First-principles data

With r2SCAN, we obtain for the (0001) surface of Mn (P63/mmc) (15.9 Å film) a mean distance to the nearest neighbour of 2.384 Å, a distance between the film's outermost nuclei of 13.76 Å and a shortest distance between two atoms of 2.344 Å. With HSE06, we obtain for the (11-20) face of rhombohedral Ba1 Cl1 N1 Sr1 (R3m) (d_slab = 7.9 Å) a mean distance to the nearest neighbour of 2.572 Å, a distance between the film's outermost nuclei of 6.385 Å and a shortest distance between two atoms of 2.408 Å.